Calculated properties

cubic ScPb2TaO6 | PBEsol | formation enthalpy -2.4 eV per atom
monoclinic TiTaGe2Si2 [C2, monoclinic] | LAK (remark: doubtful: it includes the strain energy of another functional's geometry) | formation enthalpy -0.2 eV per atom
monoclinic ordered IrGe0.25Si0.75 [Pm, monoclinic] | PBE (remark: doubtful: it includes the strain energy of another functional's geometry) | formation enthalpy -0.6 eV per atom
hexagonal SrAlSi [P-6m2, hexagonal] | BLYP (remark: doubtful: it includes the strain energy of another functional's geometry) | formation enthalpy -0.5 eV per atom